First-principles data

hybrid DFT (HSE06) gives an oxygen–vacancy defect pair (O_{C}–V_{C}) in 4H-SiC (space group P63mc) (at the global minimum of its migration energy profile) (remark: a rival form or path lies close; not checked against measurements) a V_rel (q = +2, E_F = VBM) of -2.0 Å3 and a relaxation volume for q = +2, E_F at the CBM of -1.3 Å3.

DFT (r2SCAN) gives O on As's site next to O on As's site in zinc-blende GaAs (space group F-43m) (in its lowest form at each charge) a V_rel (q = +2, E_F = VBM) of -23.3 Å3, a relaxation volume for q = +2, E_F at the CBM of 12.1 Å3, a minimum dE_f/dε over defect orientations for biaxial tensile strain in the (001) plane, q = +2, E_F at the VBM of 105 meV/%, a biaxial strain coefficient of the defect formation energy ((001) plane, tensile positive), highest value over all orientations, charge state +2, Fermi energy at the valence-band edge of 128 meV/%, a dE_f/dε for uniaxial stress ∥ [110] (ε > 0 in tension, q = +2, E_F = E_VBM, min. over orientations) of -29 meV/% and a max. dE_f/dε over orientations (uniaxial stress ∥ [110], tensile ε > 0, q = +2, E_F = E_VBM) of 133 meV/%.

DFT (r2SCAN) gives carbon diffusing interstitially in TaN (space group P-6m2) (at the rate-limiting saddle point for three-dimensional migration, C adjacent to 3 Ta and 3 N, while at equilibrium C replaces one N and pushes it off its site) (remark: rough, from a coarse k-mesh) a trace of the relaxation volume tensor of 10.7 Å3.

DFT (r2SCAN) gives aluminum on the molybdenum site in Mo3Al8 (space group C2/m) (mult. 4, site sym. m, cell angle β = 101°) a relaxation volume V_rel calculated with a supercell of 99 lattice sites of 3.5 Å3.